DFT results

According to r2SCAN, Zn2In2Sn (space group P2/m) has a worst-axis resistivity scaling figure of merit ρ0 × λ of 9.83 ×10⁻¹⁶ Ω m².
At the r2SCAN level, the Ti-Rh compound TiRh₄ (space group I4/m) shows a worst-axis resistivity scaling figure of merit ρ0 × λ of 13.2 ×10⁻¹⁶ Ω m².
At the r2SCAN level, Ca4In2N (space group I41/amd) shows a worst-axis resistivity scaling figure of merit ρ0 × λ of 125 ×10⁻¹⁶ Ω m².
According to r2SCAN, cesium osmium iridium phosphide (CsOsIrP₂) (space group I-4m2) has a worst-axis resistivity scaling figure of merit ρ0 × λ of 590 ×10⁻¹⁶ Ω m².
At the r²SCAN+rVV10 level, cerium tin selenide (Ce₄SnSe₃) (space group I4/mmm) shows a worst-axis resistivity scaling figure of merit ρ0 × λ of 53.4 ×10⁻¹⁶ Ω m².
At the r2SCAN level, the Ho-Rh-Sn compound Ho₂Rh₃Sn₅ (space group Cmc2₁) shows a worst-axis resistivity scaling figure of merit ρ0 × λ of 99.2 ×10⁻¹⁶ Ω m².
According to r2SCAN, the Sc-Fe-Ga compound Sc₈FeGa₂ (space group C2/m) has a worst-axis resistivity scaling figure of merit ρ0 × λ of 43.4 ×10⁻¹⁶ Ω m² and a transport spin polarization of 12 %.
At the r2SCAN level, the Mg-Ag-Bi compound Mg₃Ag₂Bi (space group P4/mmm) shows a worst-axis resistivity scaling figure of merit ρ0 × λ of 16.6 ×10⁻¹⁶ Ω m².
According to r2SCAN, calcium platinum gallium arsenide (Ca₂Pt₇GaAs₃) (space group I-4m2) has a worst-axis resistivity scaling figure of merit ρ0 × λ of 141 ×10⁻¹⁶ Ω m².
According to r2SCAN, the Ba-Ga-Al-Sn compound Ba₂Ga₃Al₄Sn (space group P-4m2) has a worst-axis resistivity scaling figure of merit ρ0 × λ of 105 ×10⁻¹⁶ Ω m².
At the r2SCAN level, the Y-Zn-Ga compound Y₂ZnGa₂ (space group P4/mbm) shows a worst-axis resistivity scaling figure of merit ρ0 × λ of 20.7 ×10⁻¹⁶ Ω m².
According to r2SCAN, the Ti-Ru-Ga compound Ti₃Ru₄Ga (space group Pmmm) has a worst-axis resistivity scaling figure of merit ρ0 × λ of 24.5 ×10⁻¹⁶ Ω m².